1. Sr₂Au₆In [Fm3̄m]: PET-MAD-S 1.6 (machine-learned potential) mean atomic volume 23.9 A^3/atom
2. C₄H₁₄Cl₂CoN₂O₆ [P2₁/c]: PBEsol+SOC magnetic moment per atom 0.10 Bohr magnetons per atom
3. Sc₄Ag₂PdAl [R3̄m]: HSEsol+SOC mean atomic volume 18.9 A^3/atom
4. TiNbNi₂Zn₂ [P3̄m1], (0001) biaxial strain, ε = +1.5%: r²SCAN mean atomic volume 13.7 A^3/atom
5. AlIn₂N₂P [P3m1]: HSE06 electronic density of states near the Fermi level (within about 0.2 eV) 0.072 states/eV per atom
6. Si₃Ge₄ [C2/m], P = 4 GPa: r²SCAN d_max from Si to its first coordination shell 2.372 angstrom, ΔV/V_0 -4.266 %
7. Zn₂Pb₂AsP₂Sb [P1]: GGA-PBEsol electronic density of states near the Fermi level (within about 0.2 eV) 0.068 states/eV per atom
8. AgTlMnTe₂ [F222]: LDA highest spin moment of any atom 3.936 Bohr magnetons